scalar-relativistic LDA gives an isolated pair of neutral Hf and Au atoms (lowest electronic state found, relative to the separate atoms) (remark: not checked against measurements; lacks spin-orbit coupling, which matters here) a two-body interaction energy at 1.1 Å separation of 180.6 eV, a two-body interaction energy at 1.2 Å separation of 112.1 eV, a two-body interaction energy at 1.3 Å separation of 69.93 eV, a two-body interaction energy at 1.4 Å separation of 43.31 eV, a two-body interaction energy at 1.5 Å separation of 26.25 eV and a two-body interaction energy at 1.6 Å separation of 15.30 eV. scalar-relativistic CCSD(T) predicts that an isolated Y⁰–Sn⁰ atom pair (state: lowest found, energy reference: free atoms) (remark: not checked against measurements) has a two-body interaction energy at 1.5 Å separation of 34.10 eV, a two-body interaction energy at 1.6 Å separation of 23.04 eV, a two-body interaction energy at 1.8 Å separation of 10.08 eV, a two-body interaction energy at 2 Å separation of 3.791 eV, a two-body interaction energy at 2.2 Å separation of 0.758 eV and a two-body interaction energy at 2.4 Å separation of -0.698 eV. scalar-relativistic MP2 predicts that an isolated pair of neutral V and Nb atoms (lowest electronic state found, relative to the separate atoms) (remark: not checked against measurements) has a two-body interaction energy at 0.9 Å separation of 166.8 eV, a two-body interaction energy at 1 Å separation of 95.29 eV and a two-body interaction energy at 1.1 Å separation of 53.33 eV. scalar-relativistic ωB97M-V predicts that an isolated Na⁰–Ar⁰ atom pair (state: lowest found, energy reference: free atoms) (remark: not checked against measurements) has a two-body interaction energy at 0.9 Å separation of 80.40 eV, a two-body interaction energy at 1 Å separation of 57.40 eV, a two-body interaction energy at 1.1 Å separation of 41.91 eV, a two-body interaction energy at 1.2 Å separation of 30.40 eV, a two-body interaction energy at 1.3 Å separation of 21.61 eV and a two-body interaction energy at 1.4 Å separation of 15.09 eV. scalar-relativistic LDA gives an isolated Te⁰–Hg⁰ atom pair (state: lowest found, energy reference: free atoms) (remark: not checked against measurements) a two-body interaction energy at 2.6 Å separation of -0.873 eV. scalar-relativistic MP2 gives an isolated As⁰–Y⁰ atom pair (state: lowest found, energy reference: free atoms) (remark: not checked against measurements) a two-body interaction energy at 1.6 Å separation of 12.66 eV, a two-body interaction energy at 1.8 Å separation of 4.015 eV, a two-body interaction energy at 2 Å separation of -0.580 eV and a two-body interaction energy at 2.2 Å separation of -2.476 eV. scalar-relativistic r2SCAN gives an isolated pair of neutral Ge and Mo atoms (lowest electronic state found, relative to the separate atoms) (remark: not checked against measurements) a two-body interaction energy at 1.3 Å separation of 40.80 eV, a two-body interaction energy at 1.4 Å separation of 25.42 eV, a two-body interaction energy at 1.5 Å separation of 15.43 eV, a two-body interaction energy at 1.6 Å separation of 8.900 eV, a two-body interaction energy at 1.8 Å separation of 1.894 eV and a two-body interaction energy at 2 Å separation of -0.856 eV. scalar-relativistic LDA predicts that an isolated Ca⁰–As⁰ atom pair (state: lowest found, energy reference: free atoms) (remark: not checked against measurements) has a two-body interaction energy at 0.2 Å separation of 11982.2 eV, a two-body interaction energy at 0.25 Å separation of 7299.0 eV, a two-body interaction energy at 0.3 Å separation of 4731.8 eV, a two-body interaction energy at 0.35 Å separation of 3245.9 eV, a two-body interaction energy at 0.4 Å separation of 2329.9 eV and a two-body interaction energy at 0.45 Å separation of 1682.3 eV. scalar-relativistic MP2 gives an isolated pair of neutral H and Ca atoms (lowest electronic state found, relative to the separate atoms) (remark: not checked against measurements) a two-body interaction energy at 0.25 Å separation of 352.2 eV, a two-body interaction energy at 0.3 Å separation of 248.6 eV, a two-body interaction energy at 0.35 Å separation of 179.2 eV, a two-body interaction energy at 0.4 Å separation of 131.0 eV, a two-body interaction energy at 0.45 Å separation of 97.04 eV and a two-body interaction energy at 0.5 Å separation of 72.92 eV. scalar-relativistic MP2 gives a neutral V atom interacting with a second neutral V atom in vacuum (state: lowest found, energy reference: free atoms) (remark: not checked against measurements) a two-body interaction energy at 0.6 Å separation of 524.4 eV, a two-body interaction energy at 0.7 Å separation of 277.7 eV, a two-body interaction energy at 0.8 Å separation of 152.1 eV and a two-body interaction energy at 0.9 Å separation of 84.38 eV. scalar-relativistic MP2 gives an isolated Br⁰–W⁰ atom pair (state: lowest found, energy reference: free atoms) (remark: not checked against measurements; lacks spin-orbit coupling, which matters here) a two-body interaction energy at 1.1 Å separation of 131.7 eV, a two-body interaction energy at 1.2 Å separation of 85.33 eV, a two-body interaction energy at 1.3 Å separation of 54.15 eV, a two-body interaction energy at 1.4 Å separation of 34.03 eV, a two-body interaction energy at 1.5 Å separation of 20.91 eV and a two-body interaction energy at 1.6 Å separation of 12.11 eV. scalar-relativistic r2SCAN gives an isolated pair of neutral Kr and Hf atoms (lowest electronic state found, relative to the separate atoms) (remark: not checked against measurements) a two-body interaction energy at 0.8 Å separation of 537.0 eV, a two-body interaction energy at 0.9 Å separation of 335.4 eV and a two-body interaction energy at 1 Å separation of 215.1 eV. scalar-relativistic CCSD(T) predicts that an isolated Kr⁰–I⁰ atom pair (state: lowest found, energy reference: free atoms) (remark: not checked against measurements) has a two-body interaction energy at 2.6 Å separation of 1.102 eV, a two-body interaction energy at 2.8 Å separation of 0.535 eV, a two-body interaction energy at 3 Å separation of 0.247 eV, a two-body interaction energy at 3.25 Å separation of 0.078 eV and a two-body interaction energy at 3.5 Å separation of 0.010 eV. scalar-relativistic PBE0 predicts that an isolated I⁰–Hf⁰ atom pair (state: lowest found, energy reference: free atoms) (remark: not checked against measurements; lacks spin-orbit coupling, which matters here) has a two-body interaction energy at 1.1 Å separation of 196.1 eV, a two-body interaction energy at 1.2 Å separation of 130.9 eV, a two-body interaction energy at 1.3 Å separation of 88.39 eV, a two-body interaction energy at 1.4 Å separation of 59.99 eV, a two-body interaction energy at 1.5 Å separation of 40.45 eV and a two-body interaction energy at 1.6 Å separation of 26.90 eV. scalar-relativistic PBE0 gives an isolated pair of neutral Al and Zr atoms (lowest electronic state found, relative to the separate atoms) (remark: not checked against measurements) a two-body interaction energy at 0.5 Å separation of 1051.5 eV, a two-body interaction energy at 0.6 Å separation of 586.6 eV, a two-body interaction energy at 0.7 Å separation of 353.4 eV, a two-body interaction energy at 0.8 Å separation of 229.4 eV, a two-body interaction energy at 0.9 Å separation of 155.5 eV and a two-body interaction energy at 1 Å separation of 105.7 eV. scalar-relativistic Hartree-Fock gives an isolated pair of neutral Mg and Tc atoms (lowest electronic state found, relative to the separate atoms) (remark: not checked against measurements) a two-body interaction energy at 0.5 Å separation of 1021.3 eV, a two-body interaction energy at 0.6 Å separation of 567.9 eV, a two-body interaction energy at 0.7 Å separation of 343.6 eV, a two-body interaction energy at 0.8 Å separation of 221.7 eV, a two-body interaction energy at 0.9 Å separation of 147.9 eV and a two-body interaction energy at 1 Å separation of 99.40 eV.